DFT results

Compound & System & Theory & Remark & Core-level Ir 4f7/2 binding energy (from the Fermi level, calibrated to one measured line) [eV] & Core-level Ir 4f7/2 binding-energy shift (relative to the substrate's own line) [eV] & Initial-state part of the Ir 4f7/2 shift (relative to the substrate's own line) [eV] & Final-state (screening) part of the Ir 4f7/2 shift (relative to the substrate's own line) [eV] \\
\hline
bare Ir(111) & surface Ir atom (bonded to 9 Ir, and to Si of the adsorbate; 0.1 Å above the adsorbate-free surface's top heavy atom; one of 3 alike) beside reacted Si2Cl6 (split into Cl2Si (on Ir), Cl3Si (on Ir) and Cl (on Ir)), coverage 0.98 per nm² & r2SCAN ΔSCF on r2SCAN+rVV10 geometries & its lab check passed, but had no case like this; other products may be lower & 60.47 & -0.34 & -0.51 & 0.17 \\